Calculated properties

- gas-phase negative ion formation via e⁻ + AlBrI2 → AlBrI + I⁻: B2GP-PLYP-D3(BJ)//ωB97X-D3(BJ) (remark: not checked against measurements) thermochemical onset at 0 K 0.43 eV
- 3C-SiC (F-43m) with Sn on 3.12% of the Si sites (1.5×10²¹ cm⁻³), periodic array of neutral dopants, at the undoped r2SCAN lattice, no spin-orbit coupling: LAK on r2SCAN geometries (remark: not checked against measurements) zone-folding-corrected conduction-band group velocity relative to the undoped band's, at the Fermi level that one electron per dopant would give 0.99, Bloch character of the unfolded conduction band at the filling level for one electron per dopant atom 97 %, relative Sn weight in conduction-band states at the one-electron-per-dopant filling level 3.3 %, site-projected conduction-band weight (replaced atom, before doping, at the level reached with one electron per dopant) 2.3 %